{"compound": "IrCo2B", "space_group": "Pnma", "method": "the RPA on formation and cohesion (on r²SCAN's orbitals)", "remark": "from ferromagnetic hcp Co", "random-phase-approximation (RPA) formation energy [eV per atom]": -0.09}
{"compound": "Co2GeSi", "space_group": "P21", "system": "(101) surface, no spin", "method": "r²SCAN", "E_surf [J/m^2]": 1.65}
{"compound": "TcOsBiO6", "space_group": "P-31c", "method": "r²SCAN", "total magnetic moment per atom [μB per atom]": 0.00}
{"compound": "Li2Y2FeS5", "space_group": "P-1", "method": "r²SCAN", "volume [Å³ per atom]": 21.3}
{"compound": "Li4O3", "space_group": "R3m", "method": "r²SCAN", "formation enthalpy [eV per atom]": -1.70}
{"compound": "Fe3GaO6", "space_group": "Pna21", "method": "r²SCAN+U", "bulk modulus B [GPa]": 190}
{"compound": "V2FeRuAs2", "space_group": "P21/m", "method": "r²SCAN", "total magnetic moment per atom [μB per atom]": 0.28}
{"compound": "ZrTa2Zn", "space_group": "Pmma", "method": "r²SCAN", "volume [Å³ per atom]": 18.3}
{"compound": "NiVF4", "space_group": "P2/c", "method": "r²SCAN+U", "site magnetic moment (max.) [μB]": 2.26, "saturation magnetization [T]": 0.00, "FM stabilisation energy against the most favourable competing order [meV per magnetic atom]": -37}
{"compound": "Ni2Mn3N", "space_group": "P4132", "method": "r²SCAN", "total magnetic moment per atom [μB per atom]": 0.81}
{"compound": "Ru2MnSe5", "space_group": "P21", "method": "r²SCAN", "total magnetic moment per atom [μB per atom]": 0.00}
{"compound": "La3Th9Sb13Te3", "space_group": "R3", "method": "HSE", "theoretical VBM–CBM gap [eV]": 0.34}
{"compound": "WHfO4", "space_group": "P21/c", "system": "(11-1) face", "method": "r²SCAN", "E_surf [J/m^2]": 1.91}
{"compound": "In2BiYO6", "space_group": "Ibca", "method": "r²SCAN+rVV10", "theoretical VBM–CBM gap [eV]": 2.19}
{"compound": "Be2AlPN4", "space_group": "Pnma", "method": "G0W0 with the Bethe-Salpeter equation (from r²SCAN)", "lowest zero-momentum exciton energy E_X (G0W0/BSE) [eV]": 7.14, "theoretical exciton binding energy E_b accounted for in the optical band gap [eV]": 0.43}
{"compound": "TlLiGe7", "space_group": "P-43m", "method": "r²SCAN", "total magnetic moment per atom [μB per atom]": 0.00}
{"compound": "SnFe9", "space_group": "P4/mmm", "system": "double counting: fixed, bands: pbesol, kelvin: 600", "method": "PBEsol+DMFT at 600 K with a fixed double counting, paramagnetic", "DMFT bandgap E_g in the PM phase [eV]": 0.0, "max. long-lived local moment m_z (DMFT, PM phase) [μB]": 2.13, "highest DMFT-calculated instantaneous local moment along the quantization axis [μB]": 2.52}
{"compound": "NiW3Ti2", "space_group": "P4/mmm", "system": "(001) face, no spin", "method": "r²SCAN+rVV10", "E_surf [J/m^2]": 2.58}
{"compound": "CoRhZrTe6", "space_group": "Pm", "method": "r²SCAN+rVV10", "volume [Å³ per atom]": 26.0}
{"compound": "NbK2Se3", "space_group": "C2/m", "system": "bands: r2scan, kelvin: 600", "method": "r²SCAN+DMFT on the frontier bands at 600 K, paramagnetic", "long-time local moment m_z (frontier-band DMFT, PM phase) [μB]": 1}
{"compound": "WAlSr3N5", "space_group": "P21/c", "method": "r²SCAN", "volume [Å³ per atom]": 16.5}
{"compound": "Sr2VO4F", "space_group": "P21/c", "method": "r²SCAN", "volume [Å³ per atom]": 15.0}
{"compound": "PdGeAs2", "space_group": "Pbcn", "system": "no spin", "method": "r²SCAN+rVV10", "ρ [g/cm^3]": 7.14, "cohesive energy per atom [eV per atom]": 3.84, "N(E_F) [per eV per atom]": 0.089}
{"compound": "WTa2O5I6", "space_group": "C2", "system": "no spin", "method": "r²SCAN+D4", "formation enthalpy [eV per atom]": -1.60}